Calculated properties

F/Si(100)-(2×1) (two F per dimer, one on each atom), one impact of a neutral 5 eV Cl atom, incident along the normal, on a line that passes 1.31 Å from Si 2.5 Å below the top and 0.63 Å from Si 3.9 Å below the top, slab at 0 K / r²SCAN molecular dynamics (remark: one trajectory, not a mean) / Cl projectile depth at deepest penetration (from the topmost host atom, positive downward) 1.27 Å / distance of closest approach between the projectile and any F atom 2.25 Å / distance of closest approach between the projectile and any Si atom 2.06 Å